Calculations on a (010) slab of CuSnBiTe₃ in P2₁/m (8.5 Å thin film) with r²SCAN yield a calculated energy band gap of 1.2 eV. With MS0, we obtain for Ti3In3Al2 in P-62m a calculated energy band gap of 0.0 eV. Calculations on ZrW₂Mo₃N₆ in P312 with r²SCAN yield a calculated energy band gap of 0.0 eV. Calculations on a (100) slab of Ga₃NAsSb in Imm2 (11.2 Å thin film) with HSE (remark: doubtful: the gap is so narrow that the bands may be crossed or inverted) yield a calculated energy band gap of 0.1 eV. With GGA-PBEsol, we obtain for VSbRh₆ in P4/mmm a calculated energy band gap of 0.0 eV. Calculations on a nanosheet of HfTiTe₄ in P2/m (1 monolayer) with rVV10 yield a calculated energy band gap of 0.0 eV. Calculations on PdAu₄Ag₄ in I4/mmm with HSE yield a calculated energy band gap of 0.0 eV. Calculations on a sheet of InSiS3 in P-31m (2 layers) with r²SCAN+D3(BJ) yield a calculated energy band gap of 2.1 eV. Calculations on the (001) surface of Hf2CuSi4 in Cmcm (5.5 Å film) with GGA-PBEsol yield a calculated energy band gap of 0.0 eV. Calculations on a (100) slab of NpPd₂Si₂ in I4/mmm (4.0 Å thin film) with r²SCAN (remark: not the ground state) yield a calculated energy band gap of 0.0 eV. With HISS+SOC, we obtain for a (010) slab of IrAsTe in Pca2₁ (18.5 Å thin film) a calculated energy band gap of 1.4 eV. With HSE12s+SOC, we obtain for CsRbHg₂ in P-1 a calculated energy band gap of 0.0 eV. With HSE, we obtain for the (110) surface of Y2ScCu3 in P4/mmm (9.5 Å film) a calculated energy band gap of 0.0 eV. With GGA-PBEsol, we obtain for the (110) surface of Y2NiZn in Fm-3m (4.8 Å film) a calculated energy band gap of 0.0 eV. Calculations on YMnPdSi2 in I-4m2 with optB88-vdW yield a calculated energy band gap of 0.0 eV. Calculations on RhPS in P2₁3 with DFT-LDA yield a calculated energy band gap of 1.5 eV. With HSE, we obtain for a (001) thin film of Y₃Ag₈ (approximately 11 Å thick, {210} in cubic notation, with lithium replacing the outermost silver) a calculated energy band gap of 0.0 eV. With GGA-PBEsol, we obtain for a (100) slab of Ag₂CdSiTe₄ in I-42m (12.5 Å thin film) a calculated energy band gap of 0.8 eV. With HSE06+D3(BJ), we obtain for a sheet of Hf3Se2 in I4/mmm (2 layers) a calculated energy band gap of 0.0 eV. With HSE, we obtain for a (110) slab of CrGeO₄ in I4₁md (4.4 Å thin film) a calculated energy band gap of 2.3 eV. Calculations on Zr2RhAu6 in C2/m with r²SCAN yield a calculated energy band gap of 0.0 eV. With GGA-PBEsol, we obtain for Sr₃Mg₂Zn₇ in C2/m a calculated energy band gap of 0.0 eV. With r²SCAN, we obtain for a (010) slab of Fe₃Al₂ in Fdd2 (12.3 Å thin film) a calculated energy band gap of 0.0 eV. With MS-PBEl, we obtain for a nanosheet of HfSeTe in P2₁/m (1 monolayer) (remark: doubtful: the gap is so narrow that the bands may be crossed or inverted) a calculated energy band gap of 0.1 eV. Calculations on the (100) surface of Ta5Co in C2/m (9.6 Å film) with HSE12s yield a calculated energy band gap of 0.0 eV. With SOGGA, we obtain for the (110) surface of Heusler NbCo2Al in Fm-3m (4.2 Å film) a calculated energy band gap of 0.0 eV. With HSE, we obtain for KCaBr₃ in R-3 a calculated energy band gap of 5.9 eV. With HSE12s, we obtain for Rh₂Ni₃ in Immm a calculated energy band gap of 0.0 eV. Calculations on a (11-20) thin film of CdInPSe (approximately 8 Å thick, indexed in the unit cell of the ordered structure) with HISS yield a calculated energy band gap of 2.5 eV. Calculations on a (100) slab of AuSn₅Sb₄ in I4/mmm (8.5 Å thin film) with HSE yield a calculated energy band gap of 0.0 eV. Calculations on NbBSe in R-3m with DFT-LDA yield a calculated energy band gap of 0.0 eV. With HISS+SOC, we obtain for LaInO in P4/nmm a calculated energy band gap of 0.0 eV.